DFT results

At the DD-r2SCAN level, Mg on Ga's site next to a vacancy of Ga in wurtzite GaN in P63mc (net spin 2 μB at charge 0 and 3 μB at charge -1, in a metastable form at charge 0) (remark: may be a broken-symmetry spin state; the spin is unsure; the carrier changes its orbital on the way; from an extrapolated curve; such barriers missed their lab check, and real ones can be far lower) shows a classical capture barrier from the configuration-coordinate curves (hole capture at charge -1) of 0.30 eV.